First-principles data

Formula  System  Method  Remark  Free-surface segregation energy from its most stable form, off the lattice sites beside an empty Si site, in bulk TiSi2 (negative if bound) (solute on the TiSi2 fracture surface) [eV]
Si→C substitution at the coincident-site-lattice interface of C54 TiSi$_{2}$(001) and cubic 3C-SiC(111) (Si-terminated)  one solute atom per 0.59 nm², matched at 3:7 surface cells, rotated by 10.7°, SiC strained by 1.6% and 1%, with a the shortest axis and c the longest  r2SCAN  not checked against measurements; an idealized interface, with no sites tried inside the SiC  -2.89